Simulation summary

At the RPBE//rev-vdW-DF2 level, the bond-breaking step that turns adsorbed C$_{2}$H$_{6}$ into adsorbed C$_{2}$H$_{5}$ plus hydrogen adatom on Hf/N-terminated HfN(100) (remark: not checked against measurements; the program warned about an electronic state) shows a ΔE$_{rxn}$ (species adsorbed separately) of -0.12 eV.
According to rev-vdW-DF2, the reaction Ti(CH3)(Cp)* → Ti(Cp)* + CH3* on Al-terminated Al3Ti(110) (remark: this method puts whole depositions too far uphill) has a ΔE$_{rxn}$ (species adsorbed separately) of -0.12 eV.
According to optB88-vdW//rev-vdW-DF2, CH$_{2}$C(O)O* + O* → CHC(O)O* + OH* on Ir(111) (remark: not checked against measurements) has a ΔE$_{rxn}$ (species adsorbed separately) of 0.41 eV.
According to r²SCAN+rVV10//rev-vdW-DF2, formation of cyclo[C(CHCH)CHCHCHCHCH]* and H* from cyclo[C(CHCH$_{2}$)CHCHCHCHCH]* on the Ru(0001) facet (remark: not checked against measurements) has a ΔE$_{rxn}$ (species adsorbed separately) of -0.26 eV.